Computed values

HfN (#225), oxygen trapped by the nitrogen vacancy | PBEsol on rescaled r2SCAN geometries (remark: not checked against measurements) | log₁₀(N_vac/N_host) for a trapped O fraction of 0.5 at T = 100 °C: -54.5 | log₁₀(N_vac/N_host) for a trapped O fraction of 0.5 at T = 400 °C: -30.5 | log₁₀(N_vac/N_host) for a trapped O fraction of 0.5 at T = 800 °C: -19.5
Mo (#229), O at a vacancy trap site | r2SCAN+rVV10 on rescaled r2SCAN geometries (remark: not checked against measurements) | log₁₀(N_vac/N_host) for a trapped O fraction of 0.5 at T = 100 °C: -37.2 | log₁₀(N_vac/N_host) for a trapped O fraction of 0.5 at T = 400 °C: -20.3 | log₁₀(N_vac/N_host) for a trapped O fraction of 0.5 at T = 800 °C: -12.5
Ni3Al (#221), oxygen trapped by the aluminum vacancy | r2SCAN+rVV10 on rescaled r2SCAN geometries (remark: not checked against measurements; run without spin, though r2SCAN would give the crystal moments) | log₁₀(N_vac/N_host) for a trapped O fraction of 0.5 at T = 100 °C: -16.2 | log₁₀(N_vac/N_host) for a trapped O fraction of 0.5 at T = 400 °C: -9.4 | log₁₀(N_vac/N_host) for a trapped O fraction of 0.5 at T = 800 °C: -6.2
Ti2AlC (#194), oxygen trapped by the titanium vacancy | RPBE on rescaled r2SCAN geometries (remark: not checked against measurements; the lone vacancy reconstructs, with one Al atom moved from its own site to a site of Ti) | log₁₀(N_vac/N_host) for a trapped O fraction of 0.5 at T = 100 °C: -10.0 | log₁₀(N_vac/N_host) for a trapped O fraction of 0.5 at T = 400 °C: -5.8 | log₁₀(N_vac/N_host) for a trapped O fraction of 0.5 at T = 800 °C: -3.9
NbAl3 (#139), oxygen trapped by the niobium vacancy | r²SCAN (remark: not checked against measurements) | log₁₀(N_vac/N_host) for a trapped O fraction of 0.5 at T = 100 °C: -27.2 | log₁₀(N_vac/N_host) for a trapped O fraction of 0.5 at T = 400 °C: -15.3 | log₁₀(N_vac/N_host) for a trapped O fraction of 0.5 at T = 800 °C: -9.8
TiAl3 (#139), oxygen trapped by the aluminum vacancy, energetically preferred site on the Al sublattice | RPBE on rescaled r2SCAN geometries (remark: not checked against measurements) | log₁₀(N_vac/N_host) for a trapped O fraction of 0.5 at T = 100 °C: -17.8 | log₁₀(N_vac/N_host) for a trapped O fraction of 0.5 at T = 400 °C: -10.1 | log₁₀(N_vac/N_host) for a trapped O fraction of 0.5 at T = 800 °C: -6.5
Mo3Si (#223), oxygen trapped by the molybdenum vacancy | RPBE on rescaled r2SCAN geometries (remark: not checked against measurements) | log₁₀(N_vac/N_host) for a trapped O fraction of 0.5 at T = 100 °C: -28.3 | log₁₀(N_vac/N_host) for a trapped O fraction of 0.5 at T = 400 °C: -16.0 | log₁₀(N_vac/N_host) for a trapped O fraction of 0.5 at T = 800 °C: -10.3
Pd2Si (P-62m), O trapped at a vacancy of Pd, the lowest of the inequivalent Pd sites | RPBE on rescaled r2SCAN geometries (remark: not checked against measurements; the whole cell distorts, so it may depend much on the cell's size) | log₁₀(N_vac/N_host) for a trapped O fraction of 0.5 at T = 100 °C: -14.3 | log₁₀(N_vac/N_host) for a trapped O fraction of 0.5 at T = 400 °C: -7.8 | log₁₀(N_vac/N_host) for a trapped O fraction of 0.5 at T = 800 °C: -4.8
PtAl2 (#225), oxygen trapped by the platinum vacancy | r2SCAN+rVV10 on rescaled r2SCAN geometries (remark: not checked against measurements; a lower, broken-up form of the interstitial isn't counted) | log₁₀(N_vac/N_host) for a trapped O fraction of 0.5 at T = 100 °C: -33.6 | log₁₀(N_vac/N_host) for a trapped O fraction of 0.5 at T = 400 °C: -18.9 | log₁₀(N_vac/N_host) for a trapped O fraction of 0.5 at T = 800 °C: -12.1
Al3Sc (#221), oxygen trapped by the aluminum vacancy | r2SCAN+rVV10 on rescaled r2SCAN geometries (remark: not checked against measurements) | log₁₀(N_vac/N_host) for a trapped O fraction of 0.5 at T = 100 °C: -6.0 | log₁₀(N_vac/N_host) for a trapped O fraction of 0.5 at T = 400 °C: -3.6 | log₁₀(N_vac/N_host) for a trapped O fraction of 0.5 at T = 800 °C: -2.5
Ni2Al3 (#164), oxygen trapped by the nickel vacancy | RPBE on rescaled r2SCAN geometries (remark: not checked against measurements) | log₁₀(N_vac/N_host) for a trapped O fraction of 0.5 at T = 100 °C: -13.1 | log₁₀(N_vac/N_host) for a trapped O fraction of 0.5 at T = 400 °C: -7.3 | log₁₀(N_vac/N_host) for a trapped O fraction of 0.5 at T = 800 °C: -4.7
Nb (#229), O at a vacancy trap site | PBEsol on rescaled r2SCAN geometries (remark: not checked against measurements) | log₁₀(N_vac/N_host) for a trapped O fraction of 0.5 at T = 100 °C: -11.9 | log₁₀(N_vac/N_host) for a trapped O fraction of 0.5 at T = 400 °C: -6.7 | log₁₀(N_vac/N_host) for a trapped O fraction of 0.5 at T = 800 °C: -4.3